Simulation summary

Q: What does PBEsol ΔSCF on r2SCAN+rVV10 geometries give for a Si atom (bonded to 2 F, and to 2 Si of the surface) of intact adsorbed SiF2 on bare C54-TiSi2(001) (coverage 0.64 per nm²) (remark: its lab check passed, but had no case like this; the thin slab distorts; the surface is metastable, as it has a lower form; a bond of the surface opens)?
A: The core-level Si 2p3/2 binding energy (from the Fermi level, calibrated to one measured line) is 100.76 eV and the core-level Si 2p3/2 binding-energy shift (relative to the substrate's own line) is 1.61 eV.